Ni-Rh-Cu compound NiRh2Cu (P4mm) / r²SCAN / E_form: 0.1 eV atom⁻¹
MnZnSiO5 (P-1) / r²SCAN+U / E_form: -2.2 eV atom⁻¹
NpTeCl (Pmmn) / r²SCAN+rVV10 / E_form: -1.8 eV atom⁻¹
C24H38N8O8 (P-1) / r²SCAN+rVV10 / E_form: -0.3 eV atom⁻¹